Task: estimate the HSE06 result for an interstitial fluorine atom complexed with an interstitial hydrogen atom (F_i–H_i) in wurtzite GaN (charge +1, spin 1/2, about C1 symmetry, nucleus: Ga with 4 N at 1.92 to 1.95 Å, 4.38 Å from the atom with the most spin) (remark: a lower, rearranged state exists; the isotropic part lacks core polarization).
Answer: principal ⁶⁹Ga hyperfine value (smallest in size) 4.53 MHz, principal ⁶⁹Ga hyperfine value (middle in size) 4.66 MHz and principal ⁶⁹Ga hyperfine value (largest in size) 11.3 MHz